Calculated properties

Q: What does harmonic transition-state theory on RPBE//rev-vdW-DF2 give for the surface step MoF6* + Al* → MoF5* + AlF* on the (111) face of molybdenum (remark: further bonds break past the saddle)?
A: The log10 of the forward rate constant in s⁻¹ (200 °C, per site at unit coverages) is 1.0, the log10 of the forward rate constant in s⁻¹ (300 °C, per site at unit coverages) is 2.8, the log10 of the forward rate constant in s⁻¹ (400 °C, per site at unit coverages) is 4.1 and the log10 of the backward rate constant in s⁻¹ (300 °C, per site at unit coverages) is -10.3.

Task: estimate the harmonic transition-state theory on r²SCAN+rVV10//rev-vdW-DF2 result for dissociation of adsorbed MoO2I into MoOI* and O* on Si-terminated t-MoSi2(112) (tetragonal) (remark: the same calculation in rev-vdW-DF2 missed its lab check on barriers; the surface itself rearranges; only an estimate, as no saddle converged).
Answer: log10 of the forward rate constant in s⁻¹ (200 °C) 5.7, log10 of the forward rate constant in s⁻¹ (300 °C) 6.9 and log10 of the forward rate constant in s⁻¹ (400 °C) 7.8

Q: What does harmonic transition-state theory on optB88-vdW//rev-vdW-DF2 give for the elementary step SiHI2* → SiHI* + I* over the silicon-terminated (021) facet of C49-phase TiSi2 (axis convention a < c < b) (remark: the same calculation in rev-vdW-DF2 missed its lab check on barriers; the surface itself rearranges; the saddle has no imaginary mode on a rigid slab)?
A: The log10 of the forward rate constant in s⁻¹ (200 °C) is 12.2, the log10 of the forward rate constant in s⁻¹ (300 °C) is 12.2 and the log10 of the forward rate constant in s⁻¹ (400 °C) is 12.3.

Q: What does harmonic transition-state theory on r²SCAN+rVV10//rev-vdW-DF2 give for the decomposition of surface-bound CH2C(CH2)OH to surface-bound CH2C(CH)OH and hydrogen adatom on Ir(111) (remark: the same calculation in rev-vdW-DF2 missed its lab check on barriers)?
A: The log10 of the forward rate constant in s⁻¹ (200 °C) is 8.1, the log10 of the forward rate constant in s⁻¹ (300 °C) is 8.9, the log10 of the forward rate constant in s⁻¹ (400 °C) is 9.5 and the log10 of the backward rate constant in s⁻¹ (300 °C, per site at unit coverages) is 6.9.

Q: What does harmonic transition-state theory on rev-vdW-DF2 give for the reaction Ru(CH3)Cl(CO)3* → RuCl(CO)3* + CH3* on Ru(0001) (remark: this method missed its lab check on barriers; no saddle, as the path falls straight to the products)?
A: The log10 of the forward rate constant in s⁻¹ (200 °C) is 10.3, the log10 of the forward rate constant in s⁻¹ (300 °C) is 10.7, the log10 of the forward rate constant in s⁻¹ (400 °C) is 10.9 and the log10 of the backward rate constant in s⁻¹ (300 °C, per site at unit coverages) is 3.7.

Task: estimate the harmonic transition-state theory on rev-vdW-DF2 result for the decomposition of surface-bound WO3 to surface-bound WO2 and oxygen adatom on W(110) (remark: this method missed its lab check on barriers).
Answer: log10 of the forward rate constant in s⁻¹ (200 °C) 7.1, log10 of the forward rate constant in s⁻¹ (300 °C) 8.0, log10 of the forward rate constant in s⁻¹ (400 °C) 8.6, log10 of the backward rate constant in s⁻¹ (300 °C, per site at unit coverages) -0.6 and log10 of the reaction probability per collision from the gas (300 °C) 0.0

Task: estimate the harmonic transition-state theory on RPBE//rev-vdW-DF2 result for the reaction CHC(C)O* → CCO* + CH* on Rh(211).
Answer: log10 of the forward rate constant in s⁻¹ (200 °C) 2.3, log10 of the forward rate constant in s⁻¹ (300 °C) 4.2, log10 of the forward rate constant in s⁻¹ (400 °C) 5.6 and log10 of the backward rate constant in s⁻¹ (300 °C, per site at unit coverages) 0.5

Task: estimate the harmonic transition-state theory on RPBE//rev-vdW-DF2 result for the formation of CH3N* and adsorbed atomic carbon from CH3NC* on Al-terminated gamma-TiAl(110).
Answer: log10 of the forward rate constant in s⁻¹ (200 °C) 3.8, log10 of the forward rate constant in s⁻¹ (300 °C) 5.4, log10 of the forward rate constant in s⁻¹ (400 °C) 6.5 and log10 of the backward rate constant in s⁻¹ (300 °C, per site at unit coverages) 0.0

Q: What does harmonic transition-state theory on r²SCAN+rVV10//rev-vdW-DF2 give for splitting of Al(CH2CHCH2)(CH3)2* into Al(CH3)2* + CH2CHCH2* on the mixed aluminum/cobalt-terminated CoAl(110) surface (remark: the same calculation in rev-vdW-DF2 missed its lab check on barriers; a bond is so stretched that an adsorbate may be little more than its pieces; only an estimate, as no saddle converged; the slab's lower magnetic state isn't used)?
A: The log10 of the forward rate constant in s⁻¹ (200 °C) is 12.2, the log10 of the forward rate constant in s⁻¹ (300 °C) is 12.4 and the log10 of the forward rate constant in s⁻¹ (400 °C) is 12.5.

Task: estimate the harmonic transition-state theory on optB88-vdW//rev-vdW-DF2 result for the reaction Al(C2H5)2(EtCp)* → Al(C2H5)(EtCp)* + C2H5* on Al/Ni-terminated NiAl(110) (remark: the same calculation in rev-vdW-DF2 missed its lab check on barriers; a bond is so stretched that an adsorbate may be little more than its pieces; the path may not begin at the reactant's pose).
Answer: log10 of the forward rate constant in s⁻¹ (200 °C) 11.4, log10 of the forward rate constant in s⁻¹ (300 °C) 11.6 and log10 of the forward rate constant in s⁻¹ (400 °C) 11.7

Task: estimate the harmonic transition-state theory on r²SCAN+rVV10//rev-vdW-DF2 result for the elementary step *Al(acac)(CH3) → *Al(CH3) + *acac on Al3Sc(111) (Al/Sc-terminated) (acac: acetylacetonate) (remark: the same calculation in rev-vdW-DF2 missed its lab check on barriers; DFT didn't follow the whole path).
Answer: log10 of the forward rate constant in s⁻¹ (200 °C) 7.3, log10 of the forward rate constant in s⁻¹ (300 °C) 8.2, log10 of the forward rate constant in s⁻¹ (400 °C) 8.8 and log10 of the backward rate constant in s⁻¹ (300 °C, per site at unit coverages) 7.7

Task: estimate the harmonic transition-state theory on r²SCAN+rVV10//rev-vdW-DF2 result for the surface step TiNCl2* + H* → TiNCl* + HCl* on the N/Ti-terminated (100) face of TiN (remark: the same calculation in rev-vdW-DF2 missed its lab check on barriers; freeing the products takes more than this barrier; only an estimate, as no saddle converged; a reactant or product has no intact minimum).
Answer: log10 of the forward rate constant in s⁻¹ (200 °C, per site at unit coverages) -14.3, log10 of the forward rate constant in s⁻¹ (300 °C, per site at unit coverages) -9.3 and log10 of the forward rate constant in s⁻¹ (400 °C, per site at unit coverages) -5.7

Task: estimate the harmonic transition-state theory on rev-vdW-DF2 result for the reaction CHOH* → CH* + OH* on Al-terminated θ-CuAl2(001) (remark: this method missed its lab check on barriers).
Answer: log10 of the forward rate constant in s⁻¹ (200 °C) 10.4, log10 of the forward rate constant in s⁻¹ (300 °C) 10.9, log10 of the forward rate constant in s⁻¹ (400 °C) 11.3 and log10 of the backward rate constant in s⁻¹ (300 °C, per site at unit coverages) -4.4

Q: What does harmonic transition-state theory on rev-vdW-DF2 give for the reaction Cu(hfac)2* → Cu(hfac)* + hfac* on Cu(111) (hfac: hexafluoroacetylacetonate) (remark: this method missed its lab check on barriers)?
A: The log10 of the forward rate constant in s⁻¹ (200 °C) is 11.5, the log10 of the forward rate constant in s⁻¹ (300 °C) is 11.7, the log10 of the forward rate constant in s⁻¹ (400 °C) is 11.9, the log10 of the backward rate constant in s⁻¹ (300 °C, per site at unit coverages) is 11.9 and the log10 of the reaction probability per collision from the gas (300 °C) is 0.0.

Task: estimate the harmonic transition-state theory on optB88-vdW//rev-vdW-DF2 result for MoO(NH2)Cl2* dissociation to MoO(NH2)Cl* and Cl* on the Mo/N termination of β-Mo2N(001) (remark: the same calculation in rev-vdW-DF2 missed its lab check on barriers; the program warned about an electronic state).
Answer: log10 of the forward rate constant in s⁻¹ (200 °C) 7.5, log10 of the forward rate constant in s⁻¹ (300 °C) 8.5, log10 of the forward rate constant in s⁻¹ (400 °C) 9.2 and log10 of the backward rate constant in s⁻¹ (300 °C, per site at unit coverages) 10.1

Task: estimate the harmonic transition-state theory on r²SCAN+rVV10//rev-vdW-DF2 result for the reaction Hf(HN(CH3)2)N* → HfN* + HN(CH3)2* on Hf/N-terminated HfN(100) (remark: the same calculation in rev-vdW-DF2 missed its lab check on barriers; the program warned about an electronic state).
Answer: log10 of the forward rate constant in s⁻¹ (200 °C) 4.4, log10 of the forward rate constant in s⁻¹ (300 °C) 5.8, log10 of the forward rate constant in s⁻¹ (400 °C) 6.8 and log10 of the backward rate constant in s⁻¹ (300 °C, per site at unit coverages) 7.2

Q: What does harmonic transition-state theory on r²SCAN+rVV10//rev-vdW-DF2 give for *SiCl2F → *SiClF + *Cl on Mo3Si(110) (Si-terminated) (remark: the same calculation in rev-vdW-DF2 missed its lab check on barriers)?
A: The log10 of the forward rate constant in s⁻¹ (200 °C) is 8.3, the log10 of the forward rate constant in s⁻¹ (300 °C) is 9.2, the log10 of the forward rate constant in s⁻¹ (400 °C) is 9.8 and the log10 of the backward rate constant in s⁻¹ (300 °C, per site at unit coverages) is 10.8.

Q: What does harmonic transition-state theory on rev-vdW-DF2 give for the dissociation of adsorbed AlH(N(CH3)3) into adsorbed AlH and adsorbed N(CH3)3 on Al-terminated RuAl(100) (remark: this method missed its lab check on barriers; no saddle was found on the path)?
A: The log10 of the forward rate constant in s⁻¹ (200 °C) is 11.9, the log10 of the forward rate constant in s⁻¹ (300 °C) is 12.3, the log10 of the forward rate constant in s⁻¹ (400 °C) is 12.7 and the log10 of the backward rate constant in s⁻¹ (300 °C, per site at unit coverages) is 9.4.

Q: What does harmonic transition-state theory on rev-vdW-DF2 give for the reaction cyclo[C(CH2CH3)(Si)CHCHCHCH]* → (EtCp)* + Si* on Si-terminated NiSi2(111) (remark: this method missed its lab check on barriers)?
A: The log10 of the forward rate constant in s⁻¹ (200 °C) is 5.0, the log10 of the forward rate constant in s⁻¹ (300 °C) is 6.6, the log10 of the forward rate constant in s⁻¹ (400 °C) is 7.7 and the log10 of the backward rate constant in s⁻¹ (300 °C, per site at unit coverages) is 2.6.

Q: What does harmonic transition-state theory on RPBE//rev-vdW-DF2 give for the reaction CH2C* → CH2* + C* on Ni(111)?
A: The log10 of the forward rate constant in s⁻¹ (200 °C) is -5.0, the log10 of the forward rate constant in s⁻¹ (300 °C) is -1.9, the log10 of the forward rate constant in s⁻¹ (400 °C) is 0.3 and the log10 of the backward rate constant in s⁻¹ (300 °C, per site at unit coverages) is 6.1.

Task: estimate the harmonic transition-state theory on RPBE//rev-vdW-DF2 result for the reaction Ti(CH2)* → Ti* + CH2* on Si-terminated TiSi(210) (axes b < c < a).
Answer: log10 of the forward rate constant in s⁻¹ (200 °C) 7.9, log10 of the forward rate constant in s⁻¹ (300 °C) 8.9, log10 of the forward rate constant in s⁻¹ (400 °C) 9.6 and log10 of the backward rate constant in s⁻¹ (300 °C, per site at unit coverages) 11.5

Q: What does harmonic transition-state theory on r²SCAN+rVV10//rev-vdW-DF2 give for the reaction Al(C2H5)2I* → Al(C2H5)2* + I* on Al-terminated Al3Ti(110) (remark: the same calculation in rev-vdW-DF2 missed its lab check on barriers)?
A: The log10 of the forward rate constant in s⁻¹ (200 °C) is 12.1, the log10 of the forward rate constant in s⁻¹ (300 °C) is 12.1, the log10 of the forward rate constant in s⁻¹ (400 °C) is 12.1, the log10 of the backward rate constant in s⁻¹ (300 °C, per site at unit coverages) is 10.1 and the log10 of the reaction probability per collision from the gas (300 °C) is 0.0.

Q: What does harmonic transition-state theory on RPBE//rev-vdW-DF2 give for decomposition of surface-bound RuCl(CO)3 to Ru(CO)3* and Cl* on Ru/Si-terminated CsCl-type RuSi (110)?
A: The log10 of the forward rate constant in s⁻¹ (200 °C) is 9.6, the log10 of the forward rate constant in s⁻¹ (300 °C) is 10.3, the log10 of the forward rate constant in s⁻¹ (400 °C) is 10.8 and the log10 of the backward rate constant in s⁻¹ (300 °C, per site at unit coverages) is 9.0.

Task: estimate the harmonic transition-state theory on RPBE//rev-vdW-DF2 result for Ta(CH3)(NH)Cl2* + H* → Ta(NH)Cl2* + CH4* on the N-terminated ε-TaN(10-11) surface (remark: the barrier may be far too high, as the path may not begin at the reactant's lowest pose).
Answer: log10 of the forward rate constant in s⁻¹ (200 °C, per site at unit coverages) -3.0, log10 of the forward rate constant in s⁻¹ (300 °C, per site at unit coverages) -0.2, log10 of the forward rate constant in s⁻¹ (400 °C, per site at unit coverages) 1.8 and log10 of the backward rate constant in s⁻¹ (300 °C, per site at unit coverages) 0.8

Task: estimate the harmonic transition-state theory on rev-vdW-DF2 result for the reaction C2* → 2 C* on Si-terminated PtSi(011) (axes b < a < c) (remark: this method missed its lab check on barriers; the surface itself rearranges).
Answer: log10 of the forward rate constant in s⁻¹ (200 °C) -15.5, log10 of the forward rate constant in s⁻¹ (300 °C) -10.6, log10 of the forward rate constant in s⁻¹ (400 °C) -7.2 and log10 of the backward rate constant in s⁻¹ (300 °C, per site at unit coverages) 4.7

Q: What does harmonic transition-state theory on r²SCAN+rVV10//rev-vdW-DF2 give for splitting of CH2CCC* into CH2C* + C2* on the mixed cobalt/silicon-terminated CoSi(100) surface (remark: the same calculation in rev-vdW-DF2 missed its lab check on barriers; the slab's lower magnetic state isn't used)?
A: The log10 of the forward rate constant in s⁻¹ (200 °C) is 1.1, the log10 of the forward rate constant in s⁻¹ (300 °C) is 3.2, the log10 of the forward rate constant in s⁻¹ (400 °C) is 4.7 and the log10 of the backward rate constant in s⁻¹ (300 °C, per site at unit coverages) is 7.7.

Task: estimate the harmonic transition-state theory on optB88-vdW//rev-vdW-DF2 result for CHNH(ads) → HCN(ads) + H(ads) on Si-terminated RhSi(011) (MnP type, axes b < a < c) (remark: the same calculation in rev-vdW-DF2 missed its lab check on barriers).
Answer: log10 of the forward rate constant in s⁻¹ (200 °C) -0.7, log10 of the forward rate constant in s⁻¹ (300 °C) 1.7, log10 of the forward rate constant in s⁻¹ (400 °C) 3.4 and log10 of the backward rate constant in s⁻¹ (300 °C, per site at unit coverages) 4.9

Q: What does harmonic transition-state theory on rev-vdW-DF2 give for the reaction CO* → C* + O* on Co/Si-terminated CoSi2(110) (remark: this method missed its lab check on barriers; a much lower path may exist)?
A: The log10 of the forward rate constant in s⁻¹ (200 °C) is -9.5, the log10 of the forward rate constant in s⁻¹ (300 °C) is -5.8, the log10 of the forward rate constant in s⁻¹ (400 °C) is -3.2, the log10 of the backward rate constant in s⁻¹ (300 °C, per site at unit coverages) is -5.7 and the log10 of the reaction probability per collision from the gas (300 °C) is -7.0.

Q: What does harmonic transition-state theory on RPBE//rev-vdW-DF2 give for the reaction HfCl2* + H* → HfCl* + HCl* on Si-terminated HfSi(210) (axes b < c < a) (remark: freeing the products takes more than this barrier; the saddle is mainly another motion than the bond's breaking; a reactant or product has no intact minimum)?
A: The log10 of the forward rate constant in s⁻¹ (200 °C, per site at unit coverages) is -13.1, the log10 of the forward rate constant in s⁻¹ (300 °C, per site at unit coverages) is -8.2 and the log10 of the forward rate constant in s⁻¹ (400 °C, per site at unit coverages) is -4.8.

Task: estimate the harmonic transition-state theory on optB88-vdW//rev-vdW-DF2 result for ring-opening reaction of cyclo[C(CH2CH3)(O)CHCHCHCH]* to adsorbed CH3CH2C(O)CHCHCHCH over Co(0001) (remark: the same calculation in rev-vdW-DF2 missed its lab check on barriers).
Answer: log10 of the forward rate constant in s⁻¹ (200 °C) 8.7, log10 of the forward rate constant in s⁻¹ (300 °C) 9.5, log10 of the forward rate constant in s⁻¹ (400 °C) 10.0 and log10 of the backward rate constant in s⁻¹ (300 °C) 6.8

Q: What does harmonic transition-state theory on optB88-vdW//rev-vdW-DF2 give for the reaction H2O* + O* → 2 OH* on Al/Rh-terminated RhAl(110) (remark: the same calculation in rev-vdW-DF2 missed its lab check on barriers)?
A: The log10 of the forward rate constant in s⁻¹ (200 °C, per site at unit coverages) is 9.5, the log10 of the forward rate constant in s⁻¹ (300 °C, per site at unit coverages) is 9.8, the log10 of the forward rate constant in s⁻¹ (400 °C, per site at unit coverages) is 10.1 and the log10 of the backward rate constant in s⁻¹ (300 °C, per site at unit coverages) is 8.2.

Q: What does harmonic transition-state theory on r²SCAN+rVV10//rev-vdW-DF2 give for *AlHF → *AlF + *H on Al3Ta(110) (Al-terminated) (remark: the same calculation in rev-vdW-DF2 missed its lab check on barriers; the saddle has no imaginary mode on a rigid slab)?
A: The log10 of the forward rate constant in s⁻¹ (200 °C) is 5.1, the log10 of the forward rate constant in s⁻¹ (300 °C) is 6.7, the log10 of the forward rate constant in s⁻¹ (400 °C) is 7.9 and the log10 of the backward rate constant in s⁻¹ (300 °C, per site at unit coverages) is 13.1.